DFT results

We ran r2SCAN+rVV10 with HSE06 band edges on Ru on Al's site in Al2SbAs in P-4m2 (an ordered alloy, with the pure elements as reservoirs) (remark: not checked against measurements) and found that its formation energy (EF = Eg/2) is 2.49 eV and its thermodynamically stable charge state at EF = E_VBM + Eg/2 is 0.00 e. When interstitial O in HfZrO4 in Pc (net spin 0 μB at charge +2 and 1 μB at charge +1, in a metastable form at charge +2) is calculated with HISS (remark: a lower electronic state was found; one charge is never the lowest (negative U); one vibration describes it poorly; the host also self-traps holes; such barriers missed their lab check, and real ones can be far lower), the classical activation energy for hole capture at charge +1, from the CC diagram is 0.58 eV. When an In atom (bonded to 6 O; 3.71 Å from the defect) at an O vacancy (charge +2; the missing O was bonded to 1 In, 1 Ga and 2 Zn; nearest metals Zn at 2.2 Å, Ga at 2.3 Å, Zn at 2.4 Å, In at 2.6 Å and Zn at 3.4 Å) in amorphous InGaZnO_x (In/Ga/Zn molar ratio 2/1/3) is calculated with r2SCAN (remark: such values missed their lab check, which had only other elements; a learned potential made the glass), the ¹¹⁵In NMR quadrupolar coupling parameter C_Q is -226 MHz and the electric-field-gradient (EFG) asymmetry η is 0.39. When a Si atom (bonded to 3 O at 1.62 to 1.64 Å and 1 Si at 2.45 Å; 1.3 Å from the defect's centre; 6.1 Å into the amorphous SiO2 from the other interface) at an O vacancy (charge 0; 5.6 Å into the amorphous SiO2 from the interface) in a stack of SiO2/Si(111) stack is calculated with HSE06 ΔSCF (remark: atoms' shifts narrowly missed their lab check; one small model of the interface; the frozen core made Si's shifts 12% too large in test molecules; includes this model's interface dipole), the silicon 2p core-electron binding energy relative to its average inside the Si with the defect absent is 3.00 eV. We ran r2SCAN on wurtzite GaN with 16.7% Mg and 16.7% Ti on the cation sublattice ((0001) epitaxial film, biaxial strain of 0%, alloy modelled by one Ga32Mg8Ti8N48 SQS, spatially uniform P reversal passing through hexagonal BN-like layers) (remark: the same calculation in r2SCAN+rVV10 missed its lab check; real films switch at far lower fields) and found that its Ec,int from the path's maximum slope, forward direction is 28.8 MV/cm and its intrinsic coercive field from the maximum slope of the switching path, backward is 28.8 MV/cm. When an O vacancy (charge 0; 2.2 Å into the amorphous SiO2 from the SiO2/HfO2 interface nearest the channel's upper face; nearest its centre are Si at 1.3 Å, Hf at 1.9 Å and O at 2.6 Å) in a stack of HfO2/SiO2 gate stack on Si(110) is calculated with PBEsol on HSE06 geometries (remark: atoms' shifts narrowly missed their lab check; one small model of the interface), the initial-state contribution to the defect-induced O 1s binding-energy shift of an atom 3.4 Å from the defect's center is -0.04 eV, the initial-state contribution to the defect-induced O 1s binding-energy shift of an atom 3.6 Å from the defect's center is 0.01 eV, the initial-state contribution to the defect-induced Si 2p binding-energy shift of an atom 3.7 Å from the defect's center is 0.01 eV, the defect-induced initial-state O 1s binding-energy shift for one atom 3.8 Å from the defect center (lower-valued of 2 site types at that distance) is 0.06 eV, the initial-state O 1s core-electron binding energy shift (ΔCEBE) induced by the defect on one atom lying 3.8 Å from its centre, the higher in value of 2 classes at that radius is 0.25 eV and the initial-state contribution to the defect-induced O 1s binding-energy shift of an atom 3.9 Å from the defect's center is 0.05 eV. When Si-site B at the Si core of the 90° Lomer dislocation in SiC in F-43m (Burgers vector 1/2⟨110⟩, line along ⟨110⟩, glide plane (001), core structure: 5/7 ring, one defect per 12.3 Å of line) is calculated with HSE06 on r2SCAN geometries (remark: not checked against measurements; the crystal between the cell's cores is strongly sheared), the ground-state charge of the core-segregated defect with EF at the middle of the band gap is 1 e, the equilibrium charge state q in the bulk for EF = E_VBM + Eg/2 is -1 e, the ε(+1/-1) − E_VBM,bulk at the core is 1.21 eV and the bulk defect level (0/-1) above Ev is 0.39 eV. We ran rev-vdW-DF2 on Si2Cl6 adsorbed on Si-terminated CoSi2(111) precovered with 2.7 Me-amd per nm² (1.49 nm² cell, Me-amd: N,N'-dimethylacetamidinate) (remark: the layer has a lower arrangement that the search missed) and found that its net atoms-in-molecules (AIM) charge of the adsorbate is -0.08 e, its change in work function due to adsorption is 0.28 eV and its highest adsorbate normal-mode frequency (harmonic approximation) is 572 cm-1. We ran r2SCAN on a defect pair of a zinc-on-gallium antisite and nitrogen substituting for oxygen in InGaZnO4 in P2/m (cation-ordered structure, O site coordinated by 2 Ga + 2 Zn (mean distance 2.03 Å), total magnetic moment 1 μB for q = -1 and 0 μB for q = -2) (remark: the pair isn't bound at some charges; such values missed their lab check) and found that its emission FWHM at 0 K for hole capture in charge state -2 is 0.37 eV. When interstitial Cu in monoclinic HfO2 in P21/c (charge +1) is calculated with HSE06 (remark: rough, as an atom is too loosely held to be harmonic), the Cu–Hf stretching force constant for the nearest Hf atom is 5.9 eV/Å². We ran harmonic transition-state theory on RPBE//rev-vdW-DF2 on cyclo[CH(SiCl3)CHCHCHCH](ads) → cyclo[CH(SiCl2)CHCHCHCH](ads) + Cl(ads) on Mo/Si-terminated MoSi2(110) (tetragonal phase) (remark: the barrier may be far too high, as the path may not begin at the reactant's lowest pose; DFT didn't follow the whole path; the saddle is mainly another motion than the bond's breaking) and found that its log10 of the forward rate coefficient in s⁻¹ at 200 °C is 0.4, its log10 of the forward rate coefficient in s⁻¹ at 300 °C is 2.4, its log10 of the forward rate coefficient in s⁻¹ at 400 °C is 3.9, its log10 of the reverse rate constant in s⁻¹ at 300 °C, per site at unit coverages is -5.4 and its log10 of the reaction probability per gas-surface collision at 300 °C is -14.7. We ran r2SCAN on RhAl in Pm-3m (in tension along [110], other stresses relaxed) (remark: past the first instability in r2SCAN) and found that its ε_trans (⊥ load, ⊥ [001]) at ε_axial = +25% is -4.9 %, its ε_trans (⊥ load, ⊥ [001]) at ε_axial = +27.5% is -5.4 % and its ε_trans (⊥ load, ⊥ [001]) at ε_axial = +30% is -6.0 %. When the reaction chd* → cyclo[CH2CHCHCHCHCH]* + H* on Rh(111) precovered with 3.0 PF3 per nm² (1.01 nm² cell, chd: 1,3-cyclohexadiene) is calculated with harmonic transition-state theory on r2SCAN+rVV10//rev-vdW-DF2 (remark: the same calculation in rev-vdW-DF2 missed its lab check on clean surfaces' barriers; any barrier to entering the layer is left out; the saddle is mainly another motion than the bond's breaking; the slab's lower magnetic state isn't used; may be too fast, as any rise to the separated fragments isn't counted), the common logarithm of the reaction probability per surface collision from the gas phase at 300 °C, layer blocking not included is 0.0. When a defect pair of carbon substituting for silicon and aluminum substituting for silicon in beta-Si3N4 (total magnetization (μB): 2 for q = +1, 1 for q = 0) is calculated with HISS (remark: the same atoms are lower as another defect; a lower electronic state was found; such values missed their lab check), the luminescence band width at 0 K for capture of an electron by the defect with charge +1 is 0.63 eV. We ran DD-r2SCAN + one-dimensional multiphonon theory with HSE06 coupling on gold substituting for aluminum in wurtzite AlN in P6_3mc (total magnetization (μB): 2 for q = +2, 3 for q = +1) (remark: such values missed their lab check badly, and real capture can be far faster) and found that its direct multiphonon hole capture cross-section at room temperature, charge state +1 is 3.5e-17 cm². We ran LDA on HfO2 with the monoclinic P21/c structure and dual cation substitution by La (3.12%) and P (3.12%) (no applied stress, one SQS realization with cell contents Hf30LaPO64) (remark: not checked against measurements) and found that its ε∞ (mean) is 4.87.